| compound | space group | method | average volume per atom [Å³ per atom] |
|---|---|---|---|
| FeNi2Pt | Pmm2, no. 25 | PBEsol | 12.0 |